Calculated properties

With DFT-r2SCAN, we obtain for the (100) surface of Au4NI in I-4m2 (3.6 Å film) a computed band gap of 0.17 eV.
Calculations on a 2D sheet of HfSSe in P3m1, #156 (2 layers) with DFT-r2SCAN yield an electron effective mass of 0.40 m_e.